First-principles data

compound, space group, system, theory, remark, result, observed
SnIn₅Sb₃Te, "P1, No. 1", "temperature: 300, grain: 20", "Boltzmann equation in PET-MAD, on a structure that the potential relaxed and DFT didn't", without scattering by electrons, "lattice thermal conductivity κb at 300 K from BTE calculations with an ML potential 6.61 W/m-K; lattice thermal conductivity κL in the c direction at 300 K from the phonon BTE with a machine learning interatomic potential 6.68 W/m-K; orientationally averaged lattice thermal conductivity κ_lat with grain-boundary scattering (d = 20 nm, T = 300 K, ML potential, BTE) 1.46 W/m-K", -
In3VO6, R-3, temperature: 300, "Boltzmann equation in PET-OMat, on a structure that the potential relaxed and DFT didn't", without scattering by spins, lattice thermal conductivity κb at 300 K from BTE calculations with an ML potential 7.98 W/m-K; lattice thermal conductivity κL in the c direction at 300 K from the phonon BTE with a machine learning interatomic potential 6.32 W/m-K, -
InGd₃O₆, "Ia-3, No. 206", temperature: 300, "Boltzmann equation in PET-OMat, on a structure that the potential relaxed and DFT didn't", without scattering by spins, lattice thermal conductivity κb at 300 K from BTE calculations with an ML potential 6.02 W/m-K; lattice thermal conductivity κL in the c direction at 300 K from the phonon BTE with a machine learning interatomic potential 6.02 W/m-K, -
SnMnZnO₄, "P4₁22, No. 91", temperature: 300, "Boltzmann equation in PET-OMat, on a structure that the potential relaxed and DFT didn't", without scattering by spins, lattice thermal conductivity κb at 300 K from BTE calculations with an ML potential 9.32 W/m-K; lattice thermal conductivity κL in the c direction at 300 K from the phonon BTE with a machine learning interatomic potential 10.41 W/m-K, -
beta-MoFeO₄, -, temperature: 300, "Boltzmann equation in PET-OMat, on a structure that the potential relaxed and DFT didn't", without scattering by spins, lattice thermal conductivity κb at 300 K from BTE calculations with an ML potential 1.43 W/m-K; lattice thermal conductivity κL in the c direction at 300 K from the phonon BTE with a machine learning interatomic potential 1.61 W/m-K, -
NbGdO₄, "C2/c, No. 15", "temperature: 300, grain: 20", "Boltzmann equation in PET-OMat, on a structure that the potential relaxed and DFT didn't", without scattering by spins, "lattice thermal conductivity κb at 300 K from BTE calculations with an ML potential 2.27 W/m-K; lattice thermal conductivity κL in the c direction at 300 K from the phonon BTE with a machine learning interatomic potential 3.23 W/m-K; orientationally averaged lattice thermal conductivity κ_lat with grain-boundary scattering (d = 20 nm, T = 300 K, ML potential, BTE) 2.03 W/m-K", -
CrAgO₄, "P-1, No. 2", temperature: 300, "Boltzmann equation in PET-OMat, on a structure that the potential relaxed and DFT didn't", without scattering by spins, lattice thermal conductivity κb at 300 K from BTE calculations with an ML potential 1.41 W/m-K; lattice thermal conductivity κL in the c direction at 300 K from the phonon BTE with a machine learning interatomic potential 1.65 W/m-K, -
FeCuNa₂O₄, "P2/m, No. 10", temperature: 300, "Boltzmann equation in PET-OMat, on a structure that the potential relaxed and DFT didn't", without scattering by spins, lattice thermal conductivity κb at 300 K from BTE calculations with an ML potential 10.64 W/m-K; lattice thermal conductivity κL in the c direction at 300 K from the phonon BTE with a machine learning interatomic potential 5.71 W/m-K, -
Ag2FeSnSe4, I-42m, temperature: 300, "Boltzmann equation in PET-OMat, on a structure that the potential relaxed and DFT didn't", without scattering by spins, lattice thermal conductivity κb at 300 K from BTE calculations with an ML potential 1.46 W/m-K; lattice thermal conductivity κL in the c direction at 300 K from the phonon BTE with a machine learning interatomic potential 1.15 W/m-K, -
InTiZrN, "P-3m1, No. 164", temperature: 300, "Boltzmann equation in PET-OMat, on a structure that the potential relaxed and DFT didn't", "without scattering by electrons or spins; metallic, and in good metals electrons carry most of the heat; the lattice part leaves out scattering by electrons, so may be too high", lattice thermal conductivity κb at 300 K from BTE calculations with an ML potential 14.81 W/m-K; lattice thermal conductivity κL in the c direction at 300 K from the phonon BTE with a machine learning interatomic potential 4.87 W/m-K, -
CoCu₂SiO₅, "C2/m, No. 12", temperature: 300, "Boltzmann equation in PET-OMat, on a structure that the potential relaxed and DFT didn't", without scattering by spins, lattice thermal conductivity κb at 300 K from BTE calculations with an ML potential 2.17 W/m-K; lattice thermal conductivity κL in the c direction at 300 K from the phonon BTE with a machine learning interatomic potential 3.99 W/m-K, -
GdVO4, I41/amd, temperature: 300, "Boltzmann equation in PET-OMat, on a structure that the potential relaxed and DFT didn't", without scattering by spins, lattice thermal conductivity κb at 300 K from BTE calculations with an ML potential 5.30 W/m-K; lattice thermal conductivity κL in the c direction at 300 K from the phonon BTE with a machine learning interatomic potential 8.22 W/m-K, "thermal conductivity = 9.5 W/(m K) (single crystal, along c, undoped, approximate literature average)"